According to optB86b-vdW on r2SCAN geometries, a substitutional La impurity at the Au site (La_{Au}) in cubic AuAl2 in Fm-3m (remark: not checked against measurements) has a solution energy of La relative to bulk La and bulk Au of 3.56 eV.

At the r2SCAN meta-GGA level, a Ga atom (bonded to 5 O at 1.87 to 2.09 Å) (the higher in coupling of 2 such) in amorphous Ga2O3 (defect-free, quenched sample 6) (remark: such values missed their lab check; a learned potential made the glass) shows a ⁷¹Ga quadrupolar coupling constant C_Q of 22.3 MHz and an EFG asymmetry parameter η of 0.82.

At the PBEsol on HSE06 geometries level, Al on Zr's site next to Y on Hf's site in HfZrO4 in Pc (polar orthorhombic phase, Hf and Zr in alternate (001) planes, charge -1, spin 1/2, about C1 symmetry, nucleus: Zr with 7 O at 2.03 to 2.31 Å, 4.67 Å from the atom with the most spin) (remark: this charge is never the stable one; the isotropic part lacks core polarization) shows an axial hyperfine parameter b of ⁹¹Zr (defined by A∥ = a + 2b) of -1.17 MHz.

At the BEEF-vdW on rescaled rev-vdW-DF2 geometries level, outward migration of oxygen at Ru(10-11) (the most weakly bound atom of an adsorbed layer of 4.5 O atoms/nm² (3 per cell), with the others left on the surface, from its most stable site 2.15 to 4.3 Å deep to that up to 2.15 Å deep) (remark: not checked against measurements) shows an overall classical barrier height (ZPE excluded) of 1.37 eV.

According to r2SCAN on HSE06 geometries, the W–Lu complex (W_{Hf}–Lu_{Hf}) in monoclinic HfO2 in P21/c (charge -1, spin 1, about C1 symmetry, nucleus: Hf with 7 O at 2.04 to 2.24 Å, 3.41 Å from the atom with the most spin) (remark: hardly checked against measurements for such a metal; the isotropic part lacks core polarization) has a ¹⁷⁷Hf Fermi contact hyperfine interaction of 8.08 MHz and a dipolar ¹⁷⁷Hf hyperfine coupling constant T (A∥ = a_iso + 2T) of 0.23 MHz.

According to HSE06 on r2SCAN geometries, a Ga atom (bonded to 4 O at 1.83 to 1.93 Å) in In-Ga-O in the amorphous phase (In:Ga at. ratio 2:1) (defect-free, quenched sample 4) (remark: such values missed their lab check; a learned potential made the glass) has a ⁷¹Ga quadrupolar coupling constant C_Q of 23.9 MHz.

At the r2SCAN meta-GGA level, the 16 O atoms (those within 4 Å of the defect) at an O vacancy with one H 2.3 Å away (charge -1; as H on metal; the missing O was bonded to 4 In; the metals nearest to the vacant site are Ga at 1.6 Å, In at 2.2 Å, In at 2.3 Å, In at 2.6 Å and In at 3.7 Å) in In-Ga-O in the amorphous phase (In:Ga at. ratio 3:1) (remark: not checked against measurements; a learned potential made the glass; it may ionize in a larger cell; metals trap two of the electrons, and in HSE06 such forms are almost never as stable as charge +1; without the cell's charged background, about 0.2 eV higher per unit of positive charge) shows an average initial-state O 1s core-level binding energy shift relative to the same atoms in the defect-free structure of -0.01 eV.

According to r2SCAN+rVV10//rev-vdW-DF2, the reaction Pt(CH3)2(CO)2* → Pt(CH3)2(CO)* + CO* on Si-terminated PtSi(011) (axes b < a < c) precovered with 5.7 I per nm² (1.58 nm² cell) (remark: the same calculation in rev-vdW-DF2 missed its lab check on clean surfaces' barriers; the barrier may be too high, as the path starts above the reactants' lowest state; no saddle was found on the path) has a highest energy on the proposed pathway, relative to the vapor-phase reactant of 0.46 eV.

According to r2SCAN on r2SCAN+rVV10 geometries, a surface Al atom (bonded to 3 N; 2.0 Å below the adsorbate-free surface's top heavy atom) beside intact adsorbed MoO2Cl2 on AlN(0001) surface with three F atoms per four surface Al atoms (coverage 1.00 per nm²) (remark: the slab has an unscreened polarization field; a bond of the surface opens) has a ground-state QTAIM charge of Al of 2.37 e and a Bader charge on core-ionised Al, counting the hole's positive charge of 2.58 e.

According to ωB97X-D3(BJ), the transition state of the gas-phase ligand exchange MoCp2Cl2 + AlCl3 → MoCpCl3 + AlCpCl2 (singlet path, step 1 of 2) (remark: spin-contaminated) has a d(Al–C) for the bond formed by the reaction of 2.03 Å and a Mayer bond order (MBO) of the Al–C bond created during the reaction of 0.70.

According to RPBE//rev-vdW-DF2, SiH2I2* → SiHI2* + H* on Ni-precovered Ni/Si-terminated NiSi(111) (7.8 Ni/nm²) (1.16 nm² cell) (remark: the surface itself rearranges; an adsorbate has partly split; an adsorbed state may be short-lived; it may split as it lands; the path may rise further; only an estimate, as no saddle converged; further bonds break past the saddle; the top lies below the separated reactants or products) has a transition-state energy relative to the adsorbed reactant of 0.02 eV.

According to optB88-vdW//rev-vdW-DF2, AlH2(dmap) adsorbed on Al/Cu-terminated η2-CuAl(001) (axes b < c < a) (dmap: 1-dimethylamino-2-propoxide) (remark: the same calculation in rev-vdW-DF2 missed its lab check on binding energies) has a ΔG_ads (harmonic approximation, 200 °C, 10 Pa) of -1.21 eV, a ΔG_ads (harmonic approximation, 300 °C, 10 Pa) of -0.91 eV and a ΔG_ads (harmonic approximation, 400 °C, 10 Pa) of -0.61 eV.